Simulation summary

Si(111):H, reaction GaCl3(g) + H* → GaCl2* + HCl(g) (exchange with a surface group; the two bonds swap partners) at a surface Si atom, periodic surface cell, 1.15 nm²
functional: transition-state theory on ωB97M-V//r2SCAN+rVV10
remark: not checked against measurements
log10[k(800 °C)/s⁻¹], starting from the adsorbed state: 5.7
log10[k(1000 °C)/s⁻¹], starting from the adsorbed state: 6.9

otherwise H-covered 4H-SiC(000-1) with bilayer steps, reaction SiCl3CH3(g) → SiCl2CH3* + Cl* (dissociative adsorption) at two neighbouring atoms of a step's edge (bare Si and bare Si), 2.62 nm² cell
functional: transition-state theory on r2SCAN+rVV10
remark: this method missed its lab check on barriers; a barrierless path may exist; a higher saddle may lie on the way; a spin crossing wasn't calculated; a structure isn't fully relaxed
log10[k(1100 °C)/s⁻¹], starting from the adsorbed state: 10.9

amorphous SiO2 with 4.1 OH per nm², reaction O-H* + AlCl3 → O-AlCl2* + HCl (first ligand exchange), 1.45 nm² cell
functional: transition-state theory on HSE06-D3(BJ)//r2SCAN+rVV10
remark: r2SCAN+rVV10 missed its lab check on barriers; a lower path may exist; one patch of a glass that a learned potential made; the products lie above the transition state
log10[k(100 °C)/s⁻¹], starting from the adsorbed state: 3.0
log10[k(200 °C)/s⁻¹], starting from the adsorbed state: 4.9
log10[k(300 °C)/s⁻¹], starting from the adsorbed state: 6.1
log10[k(400 °C)/s⁻¹], starting from the adsorbed state: 6.9

H-terminated Si₀.₇₅Ge₀.₂₅(001)-(2×1), pseudomorphically strained to Si (−1.0%), reaction H* + H* → H2(g) (recombinative desorption) at neighbouring atoms of two dimers in one row (Ge-H and Ge-H), periodic surface cell, 2.36 nm²
functional: transition-state theory on rev-vdW-DF2//r2SCAN+rVV10
remark: r2SCAN+rVV10 missed its lab check on barriers; one random arrangement of the alloy
log10[k(400 °C)/s⁻¹]: 4.5
log10[k(600 °C)/s⁻¹]: 6.8
log10[k(800 °C)/s⁻¹]: 8.3
log10[k(1000 °C)/s⁻¹]: 9.3